Computed values

r2SCAN+rVV10 predicts that the reaction N-W(NtBu)2(NMe2)* + NH3 + NH3 → N-W(NtBu)2(NH2)* + HNMe2 + NH3 (co-reactant's ligand exchange; following N-H* + W(NtBu)2(NMe2)2 → N-W(NtBu)2(NMe2)* + HNMe2; the grafted W is bonded to one NH of the surface) on β-Si3N4(0001) (NH2: 6.0/nm², NH: 6.0/nm²) (lateral cell size 1.50 nm²) has a slab HOMO energy vs. vacuum after reaction (any gas-phase product removed) of -4.30 eV, an energy of the slab's lowest unoccupied state relative to the vacuum level after reaction and removal of any gas-phase product of -0.92 eV and a shift in the cell's dipole toward the vacuum after the step and purge of any gaseous product, referenced to the pre-step surface of 0.01 e Å.
r2SCAN+rVV10 predicts that the etch step (*O)3Si(OH) + H2O(g) + H2O(g) → (*O)2Si(OH)2 + *OH + H2O(g) (H2O breaking the Si-O back bond, with a second H2O as the proton's relay) on amorphous SiO2 surface bearing 1.4 free OH groups per square nanometer (at the silicon atom originally bound to oxygen at 1.62, 1.64, 1.64 and 1.66 Å, with the 1.66 Å bond being cleaved, 1.45 nm² slab model) (remark: one patch of a glass that a learned potential made; one site of one small amorphous model; the surface is metastable, as it has a lower form) has a slab HOMO energy vs. vacuum after reaction, with any gas-phase product removed of -7.62 eV, a slab LUMO energy vs. vacuum after reaction, with any gas-phase product removed of -1.84 eV and an outward dipole difference per cell, μ_final − μ_initial, between the surfaces after and before the step, with any gaseous product desorbed of 0.12 e Å.
r2SCAN+rVV10 gives the reaction Ga(CH3)2* + H* → GaCH3* + CH4(g) (elimination from an adsorbed fragment; the group's CH3 leaves with the other site's H) at the two atoms of one dimer (Ge-Ga(CH3)2 and Ge-H) on otherwise hydrogen-terminated Si(001)-2×1 surface (lateral cell size 2.36 nm²) (remark: its k-points omit Γ, so the gap may be too wide) a position of the slab's highest filled level on the vacuum scale prior to the reaction step of -5.20 eV, an energy of the slab's lowest unoccupied state relative to the vacuum level before reaction of -3.21 eV and a slab HOMO energy vs. vacuum after reaction (any gas-phase product removed) of -4.83 eV.
r2SCAN+rVV10 gives the etch step (*Si)2(*SiH)SiH + H2O2(g) → (*Si)(*SiH)SiH(OH) + *Si(OH) (H2O2 breaking the Si-Si back bond; biaxially strained by -2%) on Si(100)-2×1 with the dangling bond of every dimer atom saturated by one H (1.14 nm² slab model) (remark: its k-points omit Γ, so the gap may be too wide) a vacuum-referenced highest occupied eigenvalue of the slab prior to the step of -5.05 eV, a slab LUMO energy vs. vacuum before the reaction step of -3.39 eV, a slab HOMO energy vs. vacuum after reaction, with any gas-phase product removed of -4.89 eV and a slab LUMO energy vs. vacuum after reaction, with any gas-phase product removed of -3.23 eV.
r2SCAN+rVV10 predicts that the etch step (*Ge)SiH2F → *GeH + SiHF(g) (SiHF leaving) on H-terminated Ge(111) (one H per surface Ge atom) (1.25 nm² slab model) (remark: its k-points omit Γ, so the gap may be too wide) has a vacuum-referenced highest occupied eigenvalue of the slab prior to the step of -4.79 eV, a slab LUMO energy vs. vacuum before the reaction step of -3.30 eV, a slab HOMO energy vs. vacuum after reaction, with any gas-phase product removed of -4.69 eV and a slab LUMO energy vs. vacuum after reaction, with any gas-phase product removed of -3.20 eV.
r2SCAN+rVV10 gives the reaction O-H* + BMe3 → O-BMe2* + CH4 (first ligand exchange) on hydroxylated α-Al2O3(0001), with 15.3 bridging OH per nm² (lateral cell size 1.37 nm²) a position of the slab's highest filled level on the vacuum scale prior to the reaction step of -5.57 eV, an energy of the slab's lowest unoccupied state relative to the vacuum level before reaction of -0.59 eV, a slab HOMO energy vs. vacuum after reaction (any gas-phase product removed) of -5.79 eV and an energy of the slab's lowest unoccupied state relative to the vacuum level after reaction and removal of any gas-phase product of -0.73 eV.